Calculated properties

formula & system & method & remark & result \\
\hline
4H-SiC(0001) surface with each topmost Si atom terminated by one OH group & band of the symmetric C-H stretch of CH3 bonded to Si (3 modes per cell) at the reacting site after the step O-H* + SiMe3(NMe2) → O-SiMe3* + HNMe2, cell area 1.0 nm² & DFT-PBEsol & an idealized termination; the product may have lower forms & mean length of the stretching bonds 1.104 Å \\
wurtzite GaN co-doped with Mg (12.5% of cation sites) and Hf (12.5% of cation sites) & 0 GPa, Ga36Mg6Hf6N48 quasirandom supercell, single configuration & r²SCAN+rVV10 & - & effective coordination number of Ga 3.9; mean bond length of Ga 1.952 Å; effective coordination number of Hf 4.0; mean bond length of Hf 2.040 Å; effective coordination number of Mg 4.0; mean bond length of Mg 2.058 Å \\
gaseous NH2Br & name: bromoamine & ωB97M-V//ωB97X-D3(BJ) & - & change in the cation's energy on relaxing from the neutral's geometry -0.65 eV \\
gaseous RuOBr & name: bromooxoruthenium & CCSD(T)//ωB97X-D3(BJ) & not checked against measurements; a ground state's spin is unsure & adiabatic ionization energy 8.85 eV; vertical electron affinity 2.14 eV; adiabatic electron affinity 2.55 eV \\
cyclo[C(CH)CCHCHCH] adsorbed on Si-terminated IrSi(011) (axes b < a < c) & - & r²SCAN+rVV10//rev-vdW-DF2 & the same calculation in rev-vdW-DF2 missed its lab check & formation energy (against CH4(g) and H2(g)) 7.49 eV \\
product complex for the gas-phase ligand-exchange reaction In(CH3)3 + BCl3 → In(CH3)2Cl + BCl2CH3 & singlet spin state & PW6B95-D3(BJ)//ωB97X-D3(BJ) & not checked against measurements & enthalpy at 298 K relative to the separated reactants -149.0 kJ/mol \\
methanol on clean Ta(110) & molecularly adsorbed at 0.81 per nm² & r²SCAN+rVV10 & at best metastable, as a reacted form is lower in r2SCAN+rVV10 & net Bader charge on the adsorbate -0.09 e; work function change on adsorption -0.76 eV \\
CH3C(C)CC(CH3)CO* fragmentation step giving CH3C(C)CCCH3* + CO* on an Ru(10-11) slab & - & RPBE//rev-vdW-DF2 & not checked against measurements & reaction energy (each species adsorbed separately) -0.63 eV \\
thermal ALD of CuAl2 on Al-terminated θ-CuAl2(001) from Cu(acac)2, then AlH(CH3)2 & doses: 10 Pa for 2 s then 100 Pa for 10 s, with 5 s purges, acac: acetylacetonate & a mean-field microkinetic model on RPBE//rev-vdW-DF2 (worse than guessing on published processes) & this model missed its lab check; the precursor already loosens a ligand as it lands; the model has no sink for the precursor's carbon, so any that stays limits growth; saturation is unsure, as dense layers rebuild the surface; no growth of CuAl2, with solid Al2O3 favoured; that may be false, as this functional puts deposition too far uphill; the co-reactant alone keeps depositing its own metal; not yet steady & net Al growth per cycle (100 °C) 0.42 atoms/nm²; net Cu growth per cycle (100 °C) 0.00 atoms/nm² \\
MeCHO adsorbed on bare Cu(111) & molecularly adsorbed at 1.14 per nm² & rev-vdW-DF2 & the same calculation in r2SCAN+rVV10 missed its lab check & adsorption energy (negative if bound) -0.36 eV \\
dissociation of an isolated GeH(GeH3) molecule into Ge(GeH3) and H⁻ upon capture of a free electron & - & r²SCAN-D4//ωB97X-D3(BJ) & not checked against measurements & thermochemical threshold energy at 0 K 2.14 eV \\
gaseous GeH2(CO)⁺ & doublet, cation of: carbonyldihydridogermanium & ωB97X-D3(BJ) & - & Hirshfeld charge on the Ge atom 0.57 e; Hirshfeld charge on each H atom 0.04 e; Hirshfeld charge on the carbonyl ligand 0.35 e; Hirshfeld spin population on the Ge atom 0.76; Hirshfeld spin population on each H atom 0.07; Hirshfeld spin population on the carbonyl ligand 0.11 \\
monoclinic P21/c Hf0.5Zr0.5O2 doped with 9.38% Ge on the cation sites & 0 GPa, Zr15Hf14Ge3O64 quasirandom supercell, single configuration & DFT (r2SCAN) & not checked against measurements & calculated band gap (counting any defect levels) 4.28 eV \\
the gas-phase reaction Hf(N(CH3)2)3Cp + SiH3NHSiH3 → Hf(N(SiH3)2)(N(CH3)2)2Cp + HN(CH3)2 & second reactant: a molecular model of an imide bridge; surface modeled: silicon nitride & ωB97X-D3(BJ) & - & Hf-N distance (reacting bond in the first reactant) 2.05 Å; Hf-N Mayer bond order (reacting bond in the first reactant) 1.04; Hirshfeld charge on the Hf in the first reactant 0.63 e; H-N distance (reacting bond in the second reactant) 1.01 Å; H-N Mayer bond order (reacting bond in the second reactant) 0.91 \\
low-density amorphous InGaZnO4 (5.24 g/cm³) & O atom (bonded to 3 In and 1 Ga; 3.10 Å from the defect) at an O vacancy holding one H (charge +1; as H on metal; the missing O was bonded to 1 In, 1 Ga and 1 Zn; nearest metals Zn at 1.9 Å, In at 2.2 Å, Zn at 2.7 Å, Ga at 2.9 Å and In at 3.2 Å) & HSE06 on r²SCAN geometries & such values missed their lab check; a learned potential made the glass & quadrupole coupling C_Q of ¹⁷O -3.58 MHz \\
alpha-Al2O3 & tungsten substitutional on aluminum (W_Al), neutral defect with 3 unpaired electrons, concentration 1 × 10²⁰ cm⁻³ & r²SCAN + T-matrix and Boltzmann transport & this method missed its lab check; leaves out scattering by the defect's spin or reorientation & mean phonon-defect scattering rate (2 THz) 4.2 ns⁻¹; mean phonon-defect scattering rate (3 THz) 49 ns⁻¹; mean phonon-defect scattering rate (4 THz) 440 ns⁻¹; mean phonon-defect scattering rate (6 THz) 150 ns⁻¹; mean phonon-defect scattering rate (8 THz) 110 ns⁻¹; mean phonon-defect scattering rate (12 THz) 130 ns⁻¹ \\